r2SCAN run on CuSc₂O₄ in C2/c finished: average volume per atom = 12.2 Å³/atom